## (112)-oriented CuAu-type In$_{0.5}$Ga$_{0.5}$As surface
RPBE results
remark: relaxed again to a volume 9% larger than its try's
DFT-RPBE adsorption energy E$_{ads}$ of H: 0.65 eV

## Yb-Cu-Ga compound YbCu$_{4}$Ga$_{8}$ in No. 139
r2SCAN meta-GGA results
shear modulus G: 39 GPa
Young modulus: 103 GPa